Simulation summary

1. InGa5AlP7 [R3m], lattice fixed to that of InGa5AlAs7: PBEsol lowest zone-center optical phonon frequency (negative if imaginary) 39.87 1/cm
2. Cs2Mg2PBi [P4mm]: LDA calculated energy band gap 0.73 eV
3. Co4AlIn2Ge [Pmmm], (001) plane strained biaxially by +3%: PBEsol average volume per atom 13.6 Å^3/atom
4. Ti2S4Br3Cl [P1]: SCAN hole effective mass (harmonic mean over directions) 1.686 m0
5. BaTa2O6 [P-31m]: LDA single-crystal elastic constant C13 58.51 GPa, single-crystal elastic constant C33 97.22 GPa, single-crystal elastic constant C44 37.07 GPa, ν_H 0.324, longitudinal acoustic velocity (polycrystalline average) 4.639 km s⁻¹, transverse sound velocity v_t of the polycrystalline aggregate 2.365 km s⁻¹
6. HfTi2GeO8 [Pmmm]: r²SCAN+rVV10 ΔE_f -3.05 eV per atom
7. Hg5ZnSe2Te4 [P3m1]: SCAN+rVV10 ΔE_f -0.19 eV per atom
8. CdGa4Bi4Se [R3m]: PBEsol lowest zone-center optical phonon frequency (negative if imaginary) 21.22 1/cm
9. RhIr3 [Cmmm]: PBEsol EPC constant λ 0.402, mean free path l_e of conduction electrons at room temperature 7.905 nm
10. Ti3W3Ge2Si [P-62m]: rev-vdW-DF2 (remark: doubtful: it includes the strain energy of another functional's geometry) ΔE_f -0.35 eV per atom
11. Ag2LaInSi [I4mm]: PBEsol single-crystal elastic constant C33 114.2 GPa, single-crystal elastic constant C44 49.76 GPa, Drude plasma energy ħω_p averaged over directions 4.697 eV, in-plane Drude plasma frequency 4.273 eV, ħω_p,c 5.447 eV, mean ρ_0 × λ over crystal directions 15.94 10⁻¹⁶ Ω m²
12. In4LaY [F-43m]: r²SCAN+SOC density of states N(E) averaged over approximately E_F ± 0.2 eV 0.494 states/eV per atom